Calculated properties

1. Cu2MgSnTe4 [I-4], (110) surface, ending in half a plane of Te over Te and CuSn, from the bulk band edges: HSE EA 4.53 eV
2. ZrSrGe₂O₇ [C2, #5], (100) face, terminated by GeO over O, from the bulk band edges: HSE EA 3.10 eV
3. HgCdSe2 [Pmn21], (010) surface, ending in HgSe over HgSe, from the bulk band edges: HSE EA 5.29 eV
4. Na2CuAs [Cmcm], (110) surface, ending in Na over As, from the bulk band edges: HSE EA 1.89 eV
5. ordered Cd₀.₈₇₅Zn₀.₁₂₅Te [F4̄3m, #216], (110) face, terminated by Te over Cd₄Te₂, from the bulk band edges: HSE EA 4.11 eV
6. Mn₂SrAs₂ [I4/mmm, #139], (001) face, terminated by half a plane of Sr over As, from the bulk band edges: HSE (remark: The ionisation energy lies outside the usual range, so it may be wrong) EA 1.01 eV
7. trigonal Te [P3121], (10-10) surface, ending in Te over Te and Te, from the bulk band edges: r2SCAN+rVV10 EA 4.41 eV; vs experimental value: Te (P3121): electron affinity 4.6 eV
8. ordered BaTe₀.₂Se₀.₈ [Immm, #71], (001) face, terminated by half a plane of BaTe over Se, from the bulk band edges: r2SCAN+rVV10 EA 2.88 eV
9. ammonium tetrafluoroaluminate [P4₂/mbc, #135], (001) face, terminated by half a plane of H over half a plane of N, half a plane of H and F, from the bulk band edges: r2SCAN+rVV10 EA -1.49 eV
10. Mg3SeS2 [Immm], (001) surface, ending in half a plane of MgSe over S, from the bulk band edges: r²SCAN EA 2.64 eV
11. IrRuBiBa₃O₉ [Cc, #9], (110) face, terminated by half a plane of Ba₂Bi₂ over O, 2 O and 2 O, from the bulk band edges: HSE EA 2.12 eV
12. ordered CaTe₀.₂Se₀.₈ [I4/m, #87], (001) face, terminated by Ca₅TeSe₄ over Ca₅TeSe₄, from the bulk band edges: r2SCAN+rVV10 EA 2.61 eV
13. orthorhombic CsPbBr3 [Pnma], (001) surface, ending in Br over Cs, from the bulk band edges: HSE EA 2.70 eV
14. Mo₂YCsO₈ [P2/c, #13], (101) face, terminated by O over O and 2 O, from the bulk band edges: HSE EA 3.58 eV
15. AgTlTe [Pnma, #62], (100) face, terminated by Tl over Ag, from the bulk band edges: r2SCAN+rVV10 EA 3.48 eV
16. V₂CuSrO₇ [Pnma, #62], (100) face, terminated by Sr over 2 O, from the bulk band edges: HSE EA 2.38 eV